DFT results

According to rev-vdW-DF2//r2SCAN+rVV10, the removal of one surface atom as GaCl3(g) on initially bare GaAs(110) surface at HCl coverage of 8.9 nm⁻² (1.35 nm² slab cell) (remark: not checked against measurements; a rebuilt layer, which a real surface needn't reach; an upper bound) has an energy required for removal at the least strongly held site found, any ligands being taken from the surface of 0.85 eV.

At the DFT-HSE06 level, Al_In + F near the interface of amorphous HfO$_2$ on amorphous In$_2$O$_3$ (in the amorphous In$_2$O$_3$, 6.7 Å away from interface 1) (remark: one site in one model; a metastable level; the glass itself may hold the carrier; includes a wider rearrangement of the stack; this method missed its lab check) shows a trap energy E$_T$ − E$_V$ for the 0/-1 transition, with respect to the a-In$_2$O$_3$ valence band of 1.26 eV.

According to PBE0-D3(BJ)/SMD//B3LYP-D4, the wet-etch step in which H$_3$PO$_4$ in water breaks the Si-O bond of the SiO$_2$ cluster model Si(OH)$_2$F-OSiH$_3$ (associative path, 1 extra explicit water, 1 M etchant) (remark: this method missed its lab check; the change with temperature is unreliable) has a log10(k$_{Eyring}$/s⁻¹) per bond at 80 °C with 1 mol/L etchant of 3.0 and a log10(k$_{Eyring}$/s⁻¹) per bond at 160 °C with 1 mol/L etchant of 2.9.

At the ωB97M(2) with measured sublimation enthalpies level, the reaction 1/8 [Al(N(CH3)2)3]2(g) + Cu(P(CH3)3)Cp(g) + 1/4 H2(g) → Cu(s) + 1/4 Al(N(CH3)2)2Cp(g) + 3/4 CpH(g) + P(CH3)3(g) + 1/4 CH3NCH2(g) (remark: the same calculation in ωB97M-V missed its lab check) shows a ΔH_298K for the reaction of 0.85 eV.

At the level of a collision-limit estimate on ωB97M-V//PBE0-D3(BJ), the gas-phase reaction InH2(SiH3) → InH(SiH3) + H (remark: not checked against measurements) shows an upper limit of log10 k∞ (k∞ in s⁻¹) at 200 °C of -16.3, an upper limit of log10 k∞ (k∞ in s⁻¹) at 300 °C of -10.6 and an upper limit of log10 k∞ (k∞ in s⁻¹) at 400 °C of -6.5.

According to DD-r2SCAN, a pair made of a Hf vacancy and a Ti-for-Hf substitution ($\mathrm{V_{Hf}}$–$\mathrm{Ti_{Hf}}$) in zircon-type HfSiO$_4$ (lowest-energy configuration for each charge state) (remark: not checked against measurements) has an Ω$_{rel}$ at q = 0 of -4.5 Å³, a rate of change of formation energy with (001) in-plane biaxial tensile strain at charge 0 of 149 meV/%, a strain sensitivity of the defect formation energy under [100] uniaxial tensile stress, signed minimum over orientations (q = 0) of 69 meV/% and a highest slope of formation energy vs. tensile strain among defect orientations, uniaxial stress along [100], charge 0 of 73 meV/%.

According to HSE06 ΔSCF on r2SCAN+rVV10 geometries, a C atom (bonded to 3 H and C; one of 6 alike) of intact adsorbed Al(NEt2)3 on (101) face of alpha-cristobalite SiO$_2$ carrying 4.9 hydroxyls per square nanometre as single silanols (at a coverage of 0.61/nm²) (remark: its lab check passed, but had no case like this; at best metastable, as a reacted form is lower) has a C 1s core ionization energy (relative to the vacuum level of the surface with no adsorbate, calibrated using one experimental peak) of 289.94 eV.

At the r2SCAN-D4/SMD//B3LYP-D4 level, the Si(OSiH$_3$)$_3$-OSiH$_3$ + 2 HF reaction (aqueous, Si-O cleavage, SiO$_2$ cluster model) (extra explicit H2O: 3, etchant: 1 mol/L, preassociated, mechanism: associative) (remark: this method missed its lab check) shows a Gibbs free energy of the product complex relative to the separated reactants at 25 °C of 32.5 kJ/mol.

According to optB88-vdW//rev-vdW-DF2, the bond scission HCHO(a) → HCO(a) + H(a) on Ru(0001) with an ethylbenzene adlayer of 1.3 molecules/nm² (1.59 nm² cell, PhEt: ethylbenzene) (remark: the same calculation in rev-vdW-DF2 missed its lab check on clean surfaces' barriers; any barrier to entering the layer is left out) has an energy of the activated complex relative to the reactant in the gas phase of -1.28 eV.

According to DFT-r2SCAN, one added atom of magnesium in TiB$_2$ (No. 191) (kick-out configuration on an B site) has a partial charge on magnesium from Bader analysis of 1.49 e, a Mg site moment, m(Mg) of 0 μ_B, a relaxation volume of 22.1 Å³, a closest Mg-B contact of 1.98 Å and a closest Mg-Ti contact of 2.45 Å.

According to LAK on r2SCAN geometries, an O atom (bonded to 4 In; 2.57 Å from the defect) at an O vacancy holding one H (charge -1; as H on metal; the missing O was bonded to 3 In and 1 Ga; nearest metals In at 1.8 Å, Ga at 1.9 Å, In at 2.4 Å, In at 2.8 Å and In at 3.4 Å) in amorphous InGaZnO_x (In/Ga/Zn molar ratio 10/1/1) (remark: such values missed their lab check; a learned potential made the glass; it may ionize in a larger cell; metals trap two of the electrons, and in HSE06 such forms are almost never as stable as charge +1) has a ¹⁷O quadrupole coupling C_Q (eQV_zz/h) of -3.35 MHz.

At the ωB97M-V//r2SCAN+rVV10 level, the etch reaction MgCl2(s) + CH3SH(g) → MgCl(SCH3)(g) + HCl(g) of bulk MgCl2 (R-3m) (remark: only r2SCAN+rVV10 has a lab check's verdict) shows a ΔE$_{rxn}$ per atom removed (overall reaction) of 3.60 eV.

According to DFT-r2SCAN, a pair made of a N-for-O substitution and a Hf-for-Y substitution ($\mathrm{N_{O}}$–$\mathrm{Hf_{Y}}$) in cubic Y$_2$O$_3$ (lowest-energy configuration for each charge state) (remark: the supercell may bias an open shell's anisotropy; unreliable, as a carrier is only weakly bound; not checked against measurements) has a minimum dE_f/dε over defect orientations for biaxial tensile strain in the (001) plane, q = -1, E$_F$ at the VBM of 18 meV/%, a biaxial strain coefficient of the defect formation energy ((001) plane, tensile positive), highest value over all orientations, charge state -1, Fermi energy at the valence-band edge of 30 meV/%, a strain derivative of the defect formation energy for uniaxial stress along [110] (tensile strain positive), charge state -1, E$_F$ at the VBM, minimum over defect orientations of -7 meV/% and a max ∂E$_{form}$/∂ε for [110] uniaxial stress, tension positive, maximum taken over orientations, charge state q = -1, ε$_F$ = VBM of 30 meV/%.

At the r2SCAN+rVV10 level, a silicon dangling bond with two O back-bonds and one Si back-bond near the SiO$_2$/Si(110) interface (1.4 Å into the amorphous SiO2 from interface 1, total charge 0, reaction: among the atoms of Si• + H2S, a step that breaks S-H and forms Si-H) (remark: one path at one site in one model; the reactants have a lower arrangement; not checked against measurements) shows an energy change from the isolated neutral dangling bond and gaseous H$_2$S to the initial state of 0.25 eV.

According to harmonic transition-state theory on RPBE//rev-vdW-DF2, the elementary step SiHCl$_3$* → SiHCl$_2$* + Cl* on the Si termination of Mo$_3$Si(110) at 5.9 nm⁻² I precoverage (slab cell with a surface area of 1.35 nm²) (remark: an adsorbed state may be short-lived; the layer rearranges into a higher form than its reference, and a lower one may exist; only an estimate, as no saddle converged) has a 300 °C reverse rate constant per site at unit coverages, log10(k/s⁻¹) of 10.2.

According to rev-vdW-DF2, the reaction Hf(HN(CH3)2)(N(CH3)2)3(NH2)* → Hf(N(CH3)2)3(NH2)* + HN(CH3)2* on Hf/N-terminated HfN(100) (remark: this method puts whole depositions too far uphill) has a reaction energy relative to isolated adsorbed species, without coadsorbate interactions of -0.73 eV.